Computed values

HSE06 run on gamma-P₃N₅ (100) surface, film thickness 3.9 Å finished: valence band maximum below the vacuum level = 5.22 eV
PBEsol run on ScInZr₂N₄ in R3m, gallium replacing indium, on 1 of 4 sublattice sites finished: density of states within about 0.4 eV of the Fermi energy = 0.210 states/eV per atom
r2SCAN run on rutile TiO₂ (100) surface, film thickness 4.6 Å finished: CBM depth below vacuum = 4.73 eV [experimental value: TiO2 (rutile, P42/mnm): electron affinity = 4 eV]
PBE run on FeNiB₂ (010) surface in P2₁/m, film thickness 4.5 Å (remark: doubtful) finished: surface energy σ = 2.96 J/m2
r2SCAN run on rock-salt CsCl in Fm-3m, Rb substituting for Cs, 1 in 16 finished: lattice parameter along the a axis = 6.985 Å, average distance from the impurity site to the 6 nearest atoms = 3.402 Å, relative change in volume per atom = -0.991 %
MACE-MPA-0 (machine-learned potential) run on gamma-CuI in F4̄3m finished: bulk modulus B = 38 GPa [experimental value: bulk modulus = 35.5 GPa]
MACE-MPA-0 (machine-learned potential) run on NaLi₃Nb₄N₈ in R3̄m finished: enthalpy of formation = -0.85 eV/atom
r2SCAN run on CaZn5 in P6/mmm (remark: doubtful) finished: density of states within about 0.4 eV of the Fermi energy = 0.311 states/eV per atom
PET-MAD-S 1.6 (machine-learned potential) run on Ca₃SnTe₄ in Pm3̄m finished: cell volume per atom = 32.4 A^3/atom
MACE-MPA-0 (machine-learned potential) run on Ni2GeSi in Pmm2, (110) surface, 4.5 Å film finished: surface energy σ = 0.82 J/m2
r2SCAN run on PdNiSi in Cm finished: density of states within about 0.4 eV of the Fermi energy = 0.251 states/eV per atom
HSE06@PBE run on Li3SbO4 in I4/mmm finished: computed energy band gap = 3.62 eV